Calculated properties

Si3H8* → SiH3SiH2* + SiH3* on Co/Si-terminated CoSi2(110) was studied in RPBE//rev-vdW-DF2 (remark: a lower path, on which other bonds change too, may exist; it probably has a faster way to split; only an estimate, as no saddle converged; a reactant or product has no intact minimum), where its saddle-point energy with respect to the gaseous reactant equals 0.12 eV.
Within r2SCAN+rVV10//rev-vdW-DF2, AlH2Cl_ad → AlH2_ad + Cl_ad on Al-terminated γ-TiAl (110) (remark: the same calculation in rev-vdW-DF2 missed its lab check; the slab's lower magnetic state isn't used) is found to have a saddle-point energy with respect to the gaseous reactant of -1.73 eV.
HCOOH* → HCOO* + H* on Mo(110) already carrying 5.3 × 10¹⁴ Br adatoms/cm² (lateral cell area: 1.12 nm²) was studied in r2SCAN+rVV10//rev-vdW-DF2 (remark: the same calculation in rev-vdW-DF2 missed its lab check on clean surfaces' barriers; the layer rearranges into a higher form than its reference, and a lower one may exist; any barrier to entering the layer is left out), where its saddle-point energy with respect to the gaseous reactant equals -0.70 eV.
Within rev-vdW-DF2, the reaction Ru(EtCp)(dmpd)* → Ru(cyclo[C(CHCH3)CHCHCHCH])(dmpd)* + H* on Ru(0001) precovered with 7.5 O per nm² (1.59 nm² cell, dmpd: 2,4-dimethylpentadienyl) (remark: this method missed its lab check on clean surfaces' barriers; the barrier may be too high, as the path starts above the reactants' lowest state; any barrier to entering the layer is left out) is found to have a saddle-point energy with respect to the gaseous reactant of -0.61 eV.